crystal	symmetry	functional	remark	result
Y2AgGa8	P4/mmm	r²SCAN	-	elastic tensor component C11 127 GPa; elastic tensor component C12 31.0 GPa; elastic tensor component C13 56.0 GPa; elastic tensor component C33 119 GPa; elastic tensor component C44 33.1 GPa; elastic tensor component C66 27.4 GPa
monoclinic As₂AuBa₂	C2/m, monoclinic	r2SCAN+rVV10	-	D(EF) 0.042 per eV per atom
cubic Cs₃Sb	-	r2SCAN+rVV10	-	K/μ 2.33; longitudinal wave velocity 2.14 km s⁻¹; transverse speed of sound 1.12 km s⁻¹; average sound velocity 1.25 km s⁻¹; characteristic Debye temperature Θ 103 K; κL,min 0.19 W/m-K
orthorhombic CuGa₂Ir₂ZnZr₃	Amm2, orthorhombic	r²SCAN	metallic, and in good metals electrons carry most of the heat	K/μ 3.22; longitudinal wave velocity 4.64 km s⁻¹; transverse speed of sound 2.18 km s⁻¹; average sound velocity 2.45 km s⁻¹; characteristic Debye temperature Θ 285 K; κL,min 0.76 W/m-K